We ran PBE on HfZrSe4 [#59] and found that its density is 6.731 g/cm³, its mean distance to the nearest neighbour is 2.685 Å, its lattice constant a is 4.627 Å, its lattice constant b is 4.631 Å, its lattice constant c is 13.48 Å and its mean distance from the Se site to its 2 nearest neighbours is 2.685 Å.
When Sc2AlN3 [P-3m1] is calculated with PBEsol, the density is 4.296 g/cm³, the mean distance to the nearest neighbour is 2.155 Å, the lattice constant a is 3.078 Å, the lattice constant c is 7.485 Å and the mean distance from the Al site to its 6 nearest neighbours is 2.103 Å.
We ran PBEsol on Ag2Mg2CO [#160] and found that its density is 5.791 g/cm³, its mean distance to the nearest neighbour is 2.265 Å, its lattice constant a is 3.945 Å, its lattice constant c is 18.66 Å and its mean distance from the Ag site to its first shell of neighbours is 2.556 Å.
We ran PBEsol on L12 Fe3Pt [#221] and found that its density is 12.21 g/cm³, its mean distance to the nearest neighbour is 2.593 Å, its lattice constant a is 3.667 Å and its mean distance from the Fe site to its 12 nearest neighbours is 2.593 Å. Experimentally, it has a = 3.73 Å (L1_2, ordered, below 850 C).
We ran PBEsol on ScAlB2N4 [#156] and found that its density is 3.484 g/cm³, its mean distance to the nearest neighbour is 1.695 Å, its lattice constant a is 2.893 Å, its lattice constant c is 19.67 Å and its mean distance from the Sc site to its 4 nearest neighbours is 1.990 Å.
We ran PBE on hexagonal GaN and found that its density is 5.912 g/cm³, its mean distance to the nearest neighbour is 1.967 Å, its lattice constant a is 3.218 Å, its lattice constant c is 5.243 Å and its mean distance from the N site to its 4 nearest neighbours is 1.969 Å. As measured, GaN (P63mc) has a density of 6.1 g/cm³ (298 K) and a = 3.189, c = 5.182 Å (hexagonal, 300 K).
We ran PBEsol on TaSiC2 [#160] and found that its density is 7.950 g/cm³, its mean distance to the nearest neighbour is 1.956 Å, its lattice constant a is 3.190 Å and its mean distance from the Ta site to its 4 nearest neighbours is 2.072 Å.
When Fe7W [#229] is calculated with PBEsol, the density is 10.41 g/cm³, the mean distance to the nearest neighbour is 2.460 Å, the lattice constant a is 5.682 Å and the mean distance from the W site to its 8 nearest neighbours is 2.460 Å.